Calculated properties

crystal & space group & case & method & theoretical energy band gap [eV] \\
\hline
Ge$_4$S$_2$TeSe & Pm, No. 6 & superlattice with a 1 + 1 repeat & GW (G0W0 from PBE) & 1.1 \\